Relaxed structures from a DFT study of Sb on Ga's site in InGaAs2 (P-4m2)

They can include metastable forms and reference structures, such as a clean host or a free molecule. Learned potentials proposed many of the starting structures, and made any amorphous part.

A periodic cell (As128Ga63In64Sb, charge +1, net moment 1 μB), relaxed in DD-r2SCAN (8% exact exchange):
256
Lattice="-16.578 0 11.8196 16.578 0 11.8196 0 16.578 -11.8196" pbc="T T T"
As -0.008 14.491 -10.225
As -2.089 16.57 -7.504
As 2.072 16.385 -7.385
In -0.008 12.424 -5.908
In -4.163 16.574 -5.902
In -0.063 16.561 -5.86
In 4.207 16.561 -5.86
As -0.003 6.217 -4.316
As -4.146 10.361 -4.316
As -0.002 10.356 -4.313
As 4.146 10.356 -4.313
As -8.284 14.5 -4.322
As -4.147 14.502 -4.313
As -0.01 14.482 -4.295
As 4.154 14.482 -4.295
As 8.291 14.502 -4.313
Ga 2.072 6.229 -2.964
Ga -6.217 10.361 -2.955
Ga -2.076 10.362 -2.955
Ga 2.072 10.365 -2.957
Ga 6.22 10.362 -2.955
Ga -6.218 14.502 -2.954
Ga 10.362 14.502 -2.954
Ga -2.085 14.497 -2.941
Ga 2.072 14.504 -2.946
Ga 6.229 14.497 -2.941
As -2.077 8.291 -1.596
As 2.072 8.293 -1.595
As -6.217 12.432 -1.594
As -2.079 12.428 -1.587
As 2.072 12.432 -1.591
As 6.222 12.428 -1.587
As -10.338 16.568 -1.615
As -6.212 16.576 -1.596
As -2.073 16.576 -1.593
As 6.217 16.576 -1.593
As 10.355 16.576 -1.596
In -12.417 16.516 -0.05
In -0.018 4.207 -0.05
In -8.285 8.291 0.005
In -4.147 8.293 -0.001
In -0.004 8.306 -0.008
In 4.147 8.306 -0.008
In 8.29 8.293 -0.001
In -8.288 12.429 -0.001
In -4.15 12.431 0.005
In -0.003 12.439 0
In 4.146 12.439 0
In 8.293 12.431 0.005
In -8.279 16.57 -0.001
In 12.423 16.57 -0.001
As -0.197 2.072 1.475
As -4.195 2.072 1.585
As -8.291 6.217 1.595
As -4.15 6.22 1.594
As -0.008 6.232 1.595
As 4.151 6.232 1.595
As 8.294 6.22 1.594
As -12.433 10.354 1.595
As -8.288 10.362 1.597
As -4.146 10.36 1.597
As -0.001 10.369 1.595
As 4.145 10.369 1.595
As 8.29 10.36 1.597
As 12.432 10.362 1.597
As -12.427 14.491 1.595
As -8.284 14.502 1.594
As -4.144 14.505 1.595
As 0 14.508 1.595
As 4.144 14.508 1.595
As 8.287 14.505 1.595
As 12.428 14.502 1.594
Ga 2.072 6.314 2.926
Ga -14.506 14.409 2.926
Ga -2.172 2.072 2.984
Sb 2.072 2.072 2.953
Ga -10.363 6.216 2.955
Ga -6.223 6.218 2.957
Ga -2.086 6.229 2.955
Ga 6.229 6.229 2.955
Ga 10.366 6.218 2.957
Ga -10.361 10.356 2.953
Ga -6.217 10.361 2.955
Ga -2.074 10.366 2.953
Ga 2.072 10.395 2.951
Ga 6.217 10.366 2.953
Ga 10.361 10.361 2.955
Ga -10.349 14.493 2.955
Ga -6.212 14.504 2.957
Ga -2.072 14.507 2.955
Ga 2.072 14.517 2.954
Ga 6.215 14.507 2.955
Ga 10.355 14.504 2.957
Ga 14.492 14.493 2.955
As -6.225 4.145 4.315
As -2.088 4.152 4.316
As 6.232 4.152 4.316
As -10.362 8.288 4.315
As -6.216 8.29 4.313
As -2.076 8.294 4.317
As 2.072 8.337 4.325
As 6.22 8.294 4.317
As 10.36 8.29 4.313
As -14.506 12.385 4.325
As -10.358 12.428 4.317
As -6.218 12.432 4.313
As -2.073 12.435 4.315
As 6.217 12.435 4.315
As 10.362 12.432 4.313
As 14.502 12.428 4.317
As 2.072 12.452 4.317
As -10.346 16.571 4.316
As 2.072 4.337 4.435
In -12.435 4.147 5.908
In -8.295 4.147 5.911
In -4.163 4.148 5.918
In 8.306 4.148 5.918
In 12.438 4.147 5.911
In -12.433 8.288 5.908
In -8.288 8.294 5.905
In -4.149 8.291 5.911
In -0.008 8.299 5.911
In 4.151 8.299 5.911
In 8.293 8.291 5.911
In 12.431 8.293 5.905
In 16.576 8.288 5.908
In -12.426 12.424 5.911
In -8.285 12.431 5.911
In -4.147 12.429 5.905
In -0.002 12.435 5.908
In 4.145 12.435 5.908
In 8.29 12.429 5.905
In 12.429 12.431 5.911
In -8.272 16.574 5.918
In -4.14 16.575 5.911
In 0 16.576 5.908
In 4.143 16.576 5.908
In 8.283 16.575 5.911
In -0.063 4.161 5.96
In 4.207 4.161 5.96
As -12.433 2.072 7.501
As -8.288 2.072 7.501
As -4.149 2.072 7.505
As -0.003 2.072 7.517
As 4.146 2.072 7.517
As 8.292 2.072 7.505
As 12.432 2.072 7.501
As -12.432 6.217 7.503
As -8.284 6.223 7.497
As -4.147 6.221 7.506
As -0.01 6.24 7.524
As 4.154 6.24 7.524
As 8.291 6.221 7.506
As 12.427 6.223 7.497
As -8.288 10.361 7.504
As -4.146 10.362 7.504
As -0.002 10.366 7.507
As 4.146 10.366 7.507
As 8.29 10.361 7.504
As -4.151 14.5 7.497
As -0.003 14.505 7.503
As 4.146 14.505 7.503
Ga -10.36 2.072 8.856
Ga -6.221 2.072 8.867
Ga -2.085 2.072 8.875
Ga 2.072 2.072 8.88
Ga 6.229 2.072 8.875
Ga 10.364 2.072 8.867
Ga -10.353 6.229 8.851
Ga -6.218 6.22 8.865
Ga -2.085 6.226 8.878
Ga 2.072 6.218 8.874
Ga 6.229 6.226 8.878
Ga 10.362 6.22 8.865
Ga 14.496 6.229 8.851
Ga -6.217 10.361 8.865
Ga -2.076 10.36 8.864
Ga 2.072 10.358 8.863
Ga 6.22 10.36 8.864
Ga -2.082 14.493 8.851
Ga 2.072 14.493 8.855
Ga 6.225 14.493 8.851
As 2.072 -0.001 10.229
As -14.506 4.146 10.213
As -6.212 4.146 10.223
As -2.073 4.147 10.227
As 2.072 4.146 10.229
As 6.217 4.147 10.227
As 10.355 4.146 10.223
As -10.338 4.154 10.205
As 14.482 4.154 10.205
As -10.358 8.291 10.224
As -6.217 8.29 10.226
As -2.079 8.295 10.232
As 2.072 8.29 10.229
As 6.222 8.295 10.233
As 10.36 8.29 10.226
As -6.218 12.432 10.226
As -2.077 12.431 10.224
As 2.072 12.43 10.225
As 6.22 12.431 10.224
As -2.096 16.568 10.205
As 2.072 16.576 10.213
In -4.144 -0.001 11.822
In -0.003 0.001 11.822
In 4.146 0.001 11.822
In 8.287 -0.002 11.822
In -4.144 4.146 11.822
In -0.003 4.144 11.822
In 4.146 4.144 11.822
In 8.287 4.146 11.822
In -12.417 4.207 11.77
In -8.279 4.152 11.818
In 12.423 4.152 11.818
In -4.15 8.291 11.825
In -0.003 8.284 11.819
In 4.146 8.284 11.819
In -4.147 12.429 11.819
In -0.004 12.416 11.812
In 4.147 12.416 11.812
In -0.018 16.516 11.77
As -12.237 2.072 13.294
As -8.239 2.072 13.404
As -4.125 2.072 13.412
As 0.005 2.072 13.413
As 4.139 2.072 13.413
As 8.269 2.072 13.412
As -4.144 6.217 13.415
As 0 6.214 13.414
As 4.144 6.214 13.414
As -0.001 10.354 13.414
Ga -10.262 2.072 14.804
Ga -6.182 2.072 14.779
Ga -2.061 2.072 14.776
Ga 2.072 2.072 14.775
Ga 6.204 2.072 14.776
Ga 10.325 2.072 14.779
Ga -2.072 6.216 14.775
Ga 2.072 6.205 14.773
Ga 2.072 10.327 14.77
Ga -2.074 10.356 14.773
As -6.21 -0.001 16.135
As -2.07 0 16.135
As 2.072 0.005 16.136
As 6.214 0 16.135
As 10.353 -0.001 16.135
As -6.21 4.145 16.135
As -2.07 4.144 16.135
As 2.072 4.139 16.136
As 6.214 4.144 16.135
As -2.073 8.288 16.135
As 2.072 8.27 16.137
In 0 4.147 17.727
As -0.002 2.072 19.321
Ga -2.074 2.072 20.676
Ga 2.072 2.072 20.67

A periodic cell (As128Ga63In64Sb, charge +2), relaxed in r2SCAN:
256
Lattice="-16.6121 0 11.8449 16.6121 0 11.8449 0 16.6121 -11.8449" pbc="T T T"
As -0.015 14.517 -10.252
As -2.096 16.598 -7.516
As 2.076 16.49 -7.427
In -0.012 12.45 -5.924
In -4.18 16.609 -5.906
As -0.004 6.233 -4.332
As -4.155 10.382 -4.324
As -0.001 10.381 -4.324
As 4.154 10.381 -4.324
As -8.305 14.535 -4.325
As -4.158 14.531 -4.319
As -0.001 14.518 -4.313
As 4.152 14.518 -4.313
As 8.309 14.53 -4.319
Ga -6.23 10.383 -2.961
Ga -2.08 10.388 -2.965
Ga 2.076 10.392 -2.968
Ga 6.232 10.388 -2.964
Ga -6.235 14.533 -2.957
Ga -2.089 14.534 -2.951
Ga 6.24 14.534 -2.951
Ga 10.387 14.532 -2.957
Ga 2.076 14.539 -2.948
As -2.083 8.31 -1.603
As 2.076 8.313 -1.605
As -6.229 12.458 -1.599
As -2.078 12.458 -1.597
As 2.076 12.461 -1.597
As 6.23 12.458 -1.597
As -2.08 16.609 -1.59
As 2.076 16.609 -1.585
As 6.232 16.609 -1.59
In 0.003 4.233 -0.061
In 4.149 4.233 -0.061
In -12.463 16.532 -0.061
In -4.163 4.165 0.002
In -8.304 8.305 0
In -4.157 8.314 -0.002
In -0.004 8.332 -0.017
In 4.156 8.332 -0.016
In 8.309 8.314 -0.002
In -8.303 12.451 -0.002
In -4.156 12.46 0.001
In -0.002 12.465 0
In 4.154 12.465 0
In 8.308 12.46 0.001
In -8.297 16.601 0.002
In -4.158 16.609 0.007
In 8.31 16.61 0.007
In 12.449 16.601 0.002
As -0.124 2.077 1.504
As -4.168 2.077 1.589
As -8.306 6.232 1.6
As -4.16 6.236 1.598
As -0.015 6.248 1.593
As 4.167 6.248 1.594
As 8.313 6.236 1.599
As -12.457 10.377 1.599
As -8.304 10.381 1.598
As -4.155 10.384 1.598
As -0.002 10.388 1.599
As 4.154 10.388 1.599
As 8.308 10.385 1.598
As 12.457 10.381 1.598
As -12.445 14.517 1.594
As -8.3 14.529 1.598
As -4.153 14.533 1.601
As -0.001 14.534 1.602
As 4.153 14.535 1.602
As 8.305 14.534 1.6
As 12.452 14.53 1.598
Ga 2.076 6.31 2.899
Ga -14.536 14.455 2.899
Ga -6.244 2.077 2.97
Ga -2.159 2.077 3.023
Sb 2.075 2.076 2.96
Ga 6.31 2.077 3.023
Ga -10.382 6.231 2.961
Ga -6.236 6.234 2.965
Ga -2.096 6.249 2.961
Ga 6.248 6.249 2.962
Ga 10.389 6.235 2.966
Ga -10.378 10.376 2.957
Ga -6.23 10.383 2.961
Ga -2.082 10.389 2.957
Ga 2.076 10.396 2.952
Ga 6.234 10.389 2.957
Ga 10.382 10.383 2.961
Ga -10.364 14.517 2.962
Ga -6.224 14.531 2.966
Ga -2.078 14.535 2.962
Ga 2.076 14.536 2.96
Ga 6.23 14.535 2.961
Ga 10.376 14.532 2.965
Ga 14.516 14.517 2.961
As -6.235 4.155 4.324
As -2.096 4.167 4.329
As 6.248 4.168 4.329
As -10.38 8.306 4.323
As -6.232 8.308 4.325
As -2.083 8.313 4.325
As 2.076 8.32 4.333
As 6.235 8.313 4.325
As 10.384 8.309 4.325
As -14.536 12.445 4.333
As -10.377 12.452 4.325
As -6.228 12.457 4.325
As -2.079 12.459 4.323
As 2.076 12.46 4.324
As 6.231 12.46 4.322
As 10.38 12.458 4.324
As 14.529 12.453 4.324
As -10.365 16.598 4.329
As -6.225 16.61 4.324
As 2.076 4.275 4.418
In -8.312 4.155 5.923
In -4.18 4.157 5.939
In 8.331 4.157 5.939
In 12.465 4.155 5.923
In -12.456 8.31 5.916
In -8.307 8.308 5.922
In -4.161 8.309 5.925
In -0.012 8.315 5.921
In 4.164 8.315 5.921
In 8.314 8.31 5.925
In 12.46 8.309 5.922
In 16.609 8.31 5.916
In -12.448 12.45 5.921
In -8.299 12.456 5.925
In -4.153 12.457 5.922
In -0.003 12.455 5.916
In 4.155 12.455 5.916
In 8.305 12.458 5.922
In 12.451 12.457 5.925
In -8.281 16.609 5.939
In -4.147 16.61 5.923
In 0 16.607 5.913
In 4.153 16.608 5.913
In -0.081 0.004 5.984
In 4.232 0.004 5.984
In -0.081 4.149 5.984
In 4.232 4.149 5.984
As -12.457 2.077 7.509
As -8.308 2.077 7.52
As -4.161 2.077 7.528
As 8.313 2.077 7.528
As 12.46 2.077 7.519
As -12.456 6.233 7.513
As -8.305 6.231 7.52
As -4.157 6.235 7.526
As 0 6.247 7.533
As 4.152 6.247 7.532
As 8.309 6.236 7.525
As 12.458 6.231 7.519
As -8.305 10.382 7.522
As -4.155 10.383 7.522
As -0.002 10.384 7.521
As 4.154 10.384 7.521
As 8.307 10.384 7.521
As -4.155 14.534 7.52
As -0.004 14.532 7.513
As 4.156 14.533 7.513
As -0.006 2.077 7.559
As 4.158 2.077 7.558
Ga -10.386 2.077 8.871
Ga -6.239 2.077 8.891
Ga -2.102 2.077 8.91
Ga 2.076 2.077 8.919
Ga 6.253 2.077 8.91
Ga 10.391 2.077 8.89
Ga -10.381 6.241 8.875
Ga -6.235 6.233 8.888
Ga -2.088 6.231 8.894
Ga 2.076 6.226 8.897
Ga 6.24 6.231 8.893
Ga 10.387 6.233 8.887
Ga 14.534 6.241 8.874
Ga -14.536 6.254 8.858
Ga -6.23 10.383 8.884
Ga -2.08 10.377 8.88
Ga 2.076 10.373 8.877
Ga 6.233 10.378 8.88
Ga -2.079 14.524 8.874
Ga 2.076 14.511 8.858
Ga 6.231 14.524 8.874
As -10.365 0 10.236
As -6.228 -0.001 10.247
As 10.38 -0.001 10.246
As -14.536 4.159 10.209
As -10.365 4.153 10.236
As -6.228 4.154 10.247
As 10.38 4.155 10.246
As 14.517 4.153 10.235
As -10.377 8.31 10.242
As -6.229 8.308 10.247
As -2.078 8.307 10.249
As 2.076 8.305 10.248
As 6.23 8.307 10.248
As 10.381 8.308 10.246
As -6.231 12.458 10.246
As -2.083 12.455 10.242
As 2.076 12.452 10.24
As 6.235 12.455 10.242
As 2.076 16.606 10.209
As -2.08 4.157 10.255
As 2.076 4.156 10.26
As 6.232 4.157 10.254
In -8.297 4.165 11.848
In -4.155 8.305 11.846
In -0.002 8.3 11.845
In 4.154 8.3 11.845
In -0.004 12.433 11.828
In 4.156 12.433 11.828
In -4.157 12.451 11.843
In 0.003 16.532 11.783
In -0.005 0 11.855
In 4.157 0 11.855
In -4.157 4.156 11.852
In -0.005 4.153 11.855
In 4.157 4.153 11.855
In 8.31 4.156 11.851
As -12.337 2.077 13.35
As -8.293 2.077 13.435
As -4.152 2.076 13.444
As -0.001 2.076 13.448
As 4.153 2.077 13.447
As 8.304 2.077 13.443
As -4.153 6.232 13.446
As -0.001 6.231 13.447
As 4.154 6.231 13.447
As -0.002 10.377 13.444
Ga -6.216 2.077 14.816
Ga -2.076 2.076 14.809
Ga 2.076 2.076 14.807
Ga 6.229 2.077 14.808
Ga -2.077 6.23 14.807
Ga 2.077 6.229 14.805
Ga -2.082 10.376 14.802
Ga 2.076 10.369 14.797
As -2.078 -0.001 16.166
As 2.076 -0.001 16.165
As 6.23 0 16.166
As 10.377 -0.001 16.168
As -6.225 4.155 16.169
As -2.078 4.154 16.166
As 2.076 4.154 16.165
As 6.23 4.154 16.166
As -2.079 8.306 16.167
As 2.077 8.305 16.169
In 8.3 -0.001 17.768
In 0 4.158 17.758
In 4.153 4.158 17.758
As -0.003 2.076 19.353
Ga -2.074 2.077 20.715
Ga 2.076 2.076 20.694
As -2.095 0 22.08

A periodic cell (As128Ga63In64Sb, charge +1, net moment 1 μB), relaxed in r2SCAN:
256
Lattice="-16.6121 0 11.8449 16.6121 0 11.8449 0 16.6121 -11.8449" pbc="T T T"
As -0.008 14.521 -10.246
As -2.092 16.605 -7.521
As 2.076 16.418 -7.401
In -0.008 12.45 -5.921
In -4.171 16.609 -5.914
In -0.063 16.596 -5.871
In 4.215 16.596 -5.872
As -0.003 6.23 -4.326
As -4.155 10.382 -4.324
As -0.002 10.378 -4.322
As 4.154 10.378 -4.322
As -8.301 14.53 -4.331
As -4.156 14.532 -4.321
As -0.01 14.513 -4.303
As 4.162 14.513 -4.303
As 8.308 14.532 -4.321
Ga 2.076 6.242 -2.972
Ga -6.23 10.383 -2.961
Ga -2.081 10.384 -2.962
Ga 2.076 10.386 -2.964
Ga 6.232 10.384 -2.962
Ga -6.231 14.532 -2.96
Ga 2.076 14.534 -2.952
Ga 10.383 14.532 -2.96
Ga -2.09 14.527 -2.947
Ga 6.241 14.527 -2.947
As -2.081 8.308 -1.601
As 2.076 8.31 -1.6
As -6.23 12.458 -1.598
As -2.083 12.453 -1.591
As 2.076 12.458 -1.595
As 6.235 12.453 -1.591
As -10.36 16.602 -1.62
As -6.226 16.61 -1.6
As -2.078 16.61 -1.596
As 6.23 16.61 -1.596
As 10.378 16.61 -1.601
In -0.017 4.215 -0.051
In -12.443 16.55 -0.051
In -8.302 8.308 0.005
In -4.155 8.31 -0.001
In -0.004 8.323 -0.008
In 4.155 8.323 -0.008
In 8.307 8.31 -0.001
In -8.305 12.455 -0.001
In -4.158 12.457 0.005
In -0.003 12.464 0
In 4.155 12.464 0
In 8.31 12.457 0.005
In -8.298 16.604 -0.001
In 12.45 16.605 -0.002
As -0.197 2.077 1.478
As -4.203 2.077 1.589
As -8.308 6.23 1.6
As -4.159 6.233 1.598
As -0.008 6.244 1.599
As 4.159 6.244 1.599
As 8.31 6.233 1.598
As -12.459 10.376 1.599
As -8.305 10.384 1.601
As -4.155 10.381 1.601
As -0.002 10.389 1.599
As 4.153 10.389 1.599
As 8.307 10.382 1.601
As 12.457 10.384 1.601
As -12.452 14.52 1.599
As -8.302 14.532 1.598
As -4.152 14.535 1.6
As -0.001 14.537 1.599
As 4.153 14.537 1.599
As 8.304 14.535 1.6
As 12.454 14.533 1.598
Ga 2.076 6.326 2.932
Ga -14.536 14.439 2.932
Ga -2.176 2.077 2.99
Sb 2.076 2.076 2.96
Ga -10.384 6.229 2.961
Ga -6.235 6.231 2.963
Ga -2.09 6.242 2.961
Ga 6.241 6.242 2.961
Ga 10.387 6.231 2.963
Ga -10.382 10.378 2.96
Ga -6.23 10.382 2.961
Ga -2.078 10.387 2.959
Ga 2.076 10.416 2.957
Ga 6.23 10.388 2.959
Ga 10.382 10.383 2.961
Ga -10.371 14.523 2.961
Ga -6.225 14.534 2.963
Ga -2.076 14.536 2.962
Ga 2.076 14.547 2.96
Ga 6.228 14.536 2.961
Ga 10.377 14.535 2.963
Ga 14.523 14.523 2.961
As -6.237 4.154 4.324
As -2.093 4.16 4.324
As 6.244 4.16 4.324
As -10.382 8.305 4.323
As -6.229 8.307 4.322
As -2.081 8.311 4.325
As 6.232 8.311 4.325
As 10.381 8.308 4.321
As 2.076 8.354 4.334
As -14.536 12.411 4.334
As -10.38 12.454 4.325
As -6.231 12.457 4.322
As -2.078 12.46 4.323
As 2.076 12.477 4.325
As 6.23 12.46 4.323
As 10.383 12.458 4.321
As 14.532 12.454 4.325
As -10.368 16.605 4.324
As 2.076 4.347 4.444
In -12.46 4.155 5.92
In -8.311 4.156 5.923
In -4.171 4.156 5.931
In 8.323 4.156 5.931
In 12.463 4.156 5.923
In -12.458 8.305 5.92
In -8.304 8.311 5.918
In -4.158 8.308 5.924
In -0.008 8.315 5.924
In 4.16 8.315 5.924
In 8.31 8.308 5.924
In 12.456 8.311 5.917
In 16.61 8.305 5.92
In -12.452 12.45 5.924
In -8.302 12.457 5.924
In -4.156 12.454 5.918
In -0.002 12.459 5.92
In 4.154 12.46 5.92
In 8.308 12.455 5.917
In 12.454 12.458 5.924
In -8.289 16.609 5.931
In -4.149 16.609 5.923
In 0 16.609 5.92
In 4.152 16.609 5.92
In 8.301 16.609 5.923
In -0.063 4.169 5.974
In 4.215 4.169 5.973
As -12.458 2.076 7.517
As -8.306 2.076 7.518
As -4.158 2.077 7.523
As -0.003 2.076 7.536
As 4.154 2.076 7.536
As 8.309 2.076 7.523
As 12.458 2.076 7.518
As -12.457 6.23 7.519
As -8.301 6.236 7.514
As -4.156 6.233 7.524
As 8.308 6.233 7.523
As 12.453 6.236 7.514
As -0.01 6.252 7.542
As 4.162 6.252 7.542
As -8.305 10.382 7.521
As -4.155 10.383 7.521
As -0.002 10.387 7.524
As 4.154 10.387 7.523
As 8.307 10.383 7.521
As -4.159 14.529 7.514
As -0.003 14.534 7.519
As 4.155 14.535 7.519
Ga -10.382 2.076 8.875
Ga -6.234 2.076 8.887
Ga -2.09 2.076 8.895
Ga 2.076 2.076 8.9
Ga 6.242 2.076 8.895
Ga 10.386 2.077 8.886
Ga -10.374 6.242 8.87
Ga -6.231 6.233 8.885
Ga -2.09 6.238 8.898
Ga 2.076 6.231 8.894
Ga 6.241 6.238 8.898
Ga 10.383 6.233 8.884
Ga 14.526 6.242 8.869
Ga -6.23 10.382 8.884
Ga -2.081 10.381 8.884
Ga 2.076 10.379 8.881
Ga 6.233 10.381 8.883
Ga -2.086 14.523 8.87
Ga 2.076 14.523 8.873
Ga 6.238 14.523 8.87
As -14.536 4.155 10.232
As -10.36 4.163 10.225
As -6.226 4.155 10.245
As -2.078 4.155 10.249
As 6.23 4.155 10.248
As 10.377 4.155 10.244
As 14.512 4.163 10.225
As -10.38 8.308 10.244
As -6.23 8.307 10.247
As 2.076 8.307 10.25
As 10.382 8.307 10.246
As -6.23 12.458 10.247
As -2.081 12.457 10.244
As 2.076 12.455 10.245
As 6.233 12.457 10.244
As -2.1 16.602 10.225
As 2.076 16.61 10.232
As 2.076 -0.002 10.251
As 2.076 4.154 10.251
As -2.083 8.312 10.254
As 6.235 8.312 10.253
In -4.153 -0.002 11.848
In -0.003 0 11.848
In 4.155 0 11.848
In 8.305 -0.001 11.848
In -12.443 4.215 11.794
In -8.298 4.161 11.844
In -4.153 4.154 11.848
In -0.003 4.152 11.848
In 4.155 4.153 11.848
In 8.305 4.154 11.848
In 12.449 4.161 11.843
In -0.003 8.301 11.845
In 4.155 8.301 11.845
In -0.004 12.442 11.837
In 4.156 12.442 11.837
In -4.155 12.455 11.844
In -0.017 16.55 11.794
In -4.158 8.308 11.85
As -12.263 2.076 13.323
As -8.258 2.076 13.434
As -4.135 2.076 13.443
As 0.005 2.076 13.444
As 4.147 2.076 13.443
As 8.287 2.077 13.442
As -4.153 6.23 13.445
As 0 6.228 13.445
As 4.153 6.228 13.444
As -0.001 10.376 13.444
Ga -10.285 2.076 14.835
Ga -6.196 2.076 14.811
Ga -2.066 2.076 14.808
Ga 2.076 2.076 14.806
Ga 6.218 2.076 14.807
Ga 10.348 2.077 14.81
Ga -2.076 6.229 14.806
Ga 2.076 6.218 14.805
Ga 2.076 10.349 14.802
Ga -2.078 10.378 14.804
As -6.223 -0.001 16.169
As -2.075 0 16.168
As 2.076 0.005 16.169
As 6.227 0 16.168
As 10.375 -0.001 16.168
As 2.076 4.148 16.169
As -6.223 4.154 16.169
As -2.075 4.153 16.168
As 6.227 4.153 16.168
As -2.078 8.305 16.168
As 2.076 8.288 16.17
In 0 4.155 17.764
As -0.002 2.076 19.362
Ga -2.078 2.076 20.719
Ga 2.076 2.076 20.712
